Computed values

Sr3HfTiMnO9 (P3m1) by mTASK → net magnetic moment μ 0.20 μ_B/atom